DFT results

r2SCAN+rVV10 predicts that the etch step CHF3(g) → CHF2 (on 1 O) + F (on 2 In) (CHF3 breaking its C-F bond) on clean (111) face of In2O3 in the bixbyite structure (periodic slab with a lateral area of 1.78 nm²) (remark: charges from the smooth valence density) has a Bader effective charge of the reacting In atom at the reaction's saddle point of 1.97 e, a Bader effective charge of the reacting O atom at the reaction's saddle point of -1.20 e, a Bader effective charge of the reacting C atom at the reaction's saddle point of 1.56 e and a Bader effective charge of the reacting F atom at the reaction's saddle point of -0.75 e.
r2SCAN+rVV10 gives the reaction NH3(g) → NH2* + H* (dissociative adsorption; NH2 goes to the In atom and H to the N atom) at two bonded surface atoms (bare In and bare N) on clean InN (10-10) (1.61 nm² slab cell) a Bader partial charge of the reacting indium atom at the transition state of 1.57 e and a Bader partial charge of the reacting hydrogen atom at the transition state of 0.49 e.